Calculated properties

Q: What does GGA-PBEsol give for rhombohedral SrLa2HfO6 (R3)?
A: The εs is 18.9.

Task: estimate the rev-vdW-DF2 result for Zr5ScRu2Pt4 (I4mm) (remark: doubtful: it includes the strain energy of another functional's geometry).
Answer: formation energy per atom -0.89 eV atom⁻¹

Task: estimate the rVV10 result for monoclinic Hg2C2P3N (P2_1).
Answer: formation energy per atom 0.43 eV atom⁻¹

Q: What does PET-OMAD-S (machine-learned potential) give for Cd2Zn4Se3Te3 (P3m1)?
A: The formation energy per atom is -0.48 eV atom⁻¹.